DFT results

With r2SCAN + T-matrix and Boltzmann transport, we obtain for boron at a substitutional site in diamond cubic Si (defects of charge -1 at 1 × 10²⁰ cm⁻³, no scattering by free electrons or holes) (remark: this method missed its lab check on dopants that give free carriers) a lattice thermal conductivity at room temperature with defect scattering from the mass difference only of 144 W/m·K and a phonon thermal conductivity at room temperature with defect-induced force-constant changes but no mass difference of 141 W/m·K.
Calculations on an O atom (in CHOS; bonded to C) of reacted COS (turned into CHOS (with H from the slab, on Ru)) on Ru(0001) with 1 ML of H in fcc sites (at a coverage of 0.99/nm²) with r2SCAN on r2SCAN+rVV10 geometries (remark: other products may be lower; a charge-transfer final state, so the main line may lie higher) yield an atoms-in-molecules (AIM) charge on O with the core vacancy present and its charge counted of -0.72 e and a number of electrons gained by the adsorbate on core-hole formation from Bader analysis, which overestimates the charge transfer of 0.84.
With RPA@PBEsol//r2SCAN+rVV10, we obtain for HF precursor or reactant on a fluorinated α-Al2O3(0001) surface with 15.3 bridging fluorine atoms per nm² (molecularly adsorbed at 0.73 per nm²) (remark: not checked against measurements) an adsorption energy, defined as E(adsorbate/surface) − E(surface) − E(free adsorbate) of -0.08 eV.
With CCSD(T)//ωB97X-D3(BJ), we obtain for the gas-phase dissociative electron attachment e⁻ + Mg(vinyl)Cl → MgCl + C2H3⁻ (remark: not checked against measurements) an Eth (thermochemical, 0 K) of 2.41 eV.
With ωB97M-V/C-PCM//B3LYP-D4 with no outer waters, we obtain for the aqueous equilibrium [Co(H2O)6]²⁺ + C3H3NS ⇌ [Co(C3H3NS)(H2O)5]²⁺ + H2O (ligand, in any protonation state: thiazole) (remark: the same calculation in ωB97M-V/SMD missed its lab check) a log10 of the complex formation constant at 25 °C of 1.8.
Calculations on Bi on Hf's site in monoclinic HfO2 (P21/c) with HSE06 (remark: spin-orbit coupling matters here, and is left out; the host's gap may be too narrow; this method missed its lab check) yield a trap level Et − Ev (+/-) of 2.03 eV and a trap depth Ec − Et (+/-) of 3.66 eV.
Calculations on the (111) extrinsic stacking fault in cubic InP (F-43m) (repeat distance 55 Å) with r2SCAN (remark: not checked against measurements) yield a computed bandgap of the fault-free crystal of 1.030 eV.
With r2SCAN on HSE06 geometries, we obtain for C on Al's site in wurtzite AlN (P63mc) (charge -2, spin 1/2, about Cs symmetry, nucleus: C with 2 N at 1.53 Å and 2 Al at 2.13 Å, part of the defect and with the most spin) (remark: this charge is never the stable one) a spin-up minus spin-down electron count in the atom's Voronoi cell of 0.695 electrons.
With rev-vdW-DF2, we obtain for the band of the Hf-N stretch of N bonded to two C and Hf (mixed with the rock of CH3 bonded to C; skeletal bend at N bonded to two C and Hf; the highest in wavenumber of 3 such; one mode per cell) at the reacting site after the step O-H* + Hf(NEtMe)4 → O-Hf(NEtMe)3* + HNEtMe on amorphous SiO2 with 4.1 OH per nm² (1.5 nm² cell) (remark: such values missed their lab check in r2SCAN+rVV10; one small patch, and a learned potential made the glass; the product may have lower forms) a harmonic frequency ω of 562 cm-1.
With PBEsol on HSE06 geometries, we obtain for a boron-for-magnesium substitution in B1 MgO (charge 0, spin 1/2, about C3v symmetry, nucleus: O with 1 B at 1.53 Å and 5 Mg at 2.09 to 2.38 Å, 1.53 Å from the atom with the most spin, mean of 3 alike) a ¹⁷O Fermi contact term of -71.4 MHz, a uniaxial hyperfine constant b of the oxygen-17 nucleus (A∥ = a + 2b) of -4.67 MHz, an eQV_zz/h at the ¹⁷O nucleus of -4.25 MHz and a spin-up minus spin-down electron count in the atom's Voronoi cell of 0.039 electrons.
Calculations on the gas-phase dissociative electron attachment e⁻ + InCl(NEtMe) → In(NEtMe) + Cl⁻ with B2GP-PLYP-D3(BJ)//ωB97X-D3(BJ) (remark: not checked against measurements) yield an Eth (thermochemical, 0 K) of -1.15 eV.
With r2SCAN+rVV10 on rescaled rev-vdW-DF2 geometries, we obtain for Nb in place of one Si atom in the top plane of the Co/Si-terminated CoSi(100) surface (remark: the same calculation in rev-vdW-DF2 missed its lab check on pure metals; the slab may have a lower magnetic state) an energy of the impurity at this site relative to the same kind of site 4.4 Å deep (negative means more stable here) of -0.57 eV.
Calculations on a fluorine–magnesium defect pair (F_N–Mg_Ga) in wurtzite GaN (in the q = +1 charge state) with r2SCAN (remark: such values missed their lab check, which had only other elements) yield a Ga 2p binding-energy shift from the defect-free crystal in the initial-state approximation (average of 2 atoms 2.7 Å from the defect center) of 1.25 eV, a Ga 2p EB(defective) − EB(pristine) in the initial-state picture for an atom 2.8 Å from the defect centre of 1.25 eV, a Ga 2p binding-energy shift from the defect-free crystal in the initial-state approximation (average of 2 atoms 3.8 Å from the defect center) of 0.09 eV and a Ga 2p binding-energy shift from the defect-free crystal in the initial-state approximation (average of 2 atoms 4.0 Å from the defect center) of 0.08 eV.
Calculations on diffusion of the Co self-interstitial along the coincidence interface of Si-terminated CoSi2(111) with Si-terminated 3C-SiC(111) (9:13 surface unit cells, twist angle 13.9°, in-plane strain in SiC of 1.5% and 1.5%) with RPBE (remark: the same calculation in r2SCAN missed its lab check; an idealized interface; not relaxed in its magnetic state) yield a ΔE_seg (reference: same defect in bulk CoSi2, negative = segregation favored) of 0.11 eV.
With HSE06 on r2SCAN geometries, we obtain for an In atom (bonded to 4 O; to 5 O without the defect; 3.56 Å from the defect) at interstitial H (charge -1; as a hydroxyl; nearest metals In at 2.6 Å, In at 2.6 Å, Ga at 2.6 Å, In at 3.0 Å and In at 3.1 Å) in amorphous In-Ga-Zn-O (In:Ga:Zn = 2:1:1) (remark: such values missed their lab check, which had only other elements; a learned potential made the glass; it may ionize in a larger cell; metals trap two of the electrons, and in HSE06 such forms are almost never as stable as charge +1; includes a lasting rearrangement of the glass) a ¹¹⁵In nuclear quadrupole coupling constant (C_Q) of -349 MHz.
Calculations on an In atom (bonded to 6 O; 3.85 Å from the defect) at interstitial H (charge +1; as a hydroxyl; nearest metals Zn at 2.6 Å, Ga at 2.6 Å, Zn at 2.7 Å, In at 2.8 Å and In at 3.2 Å) in a-InGaZnO4 obtained at a quenching rate of 3 K ps⁻¹ with HSE06 on r2SCAN geometries (remark: such values missed their lab check, which had only other elements; a learned potential made the glass; includes a lasting rearrangement of the glass) yield a ¹¹⁵In nuclear quadrupole coupling constant (C_Q) of 281 MHz.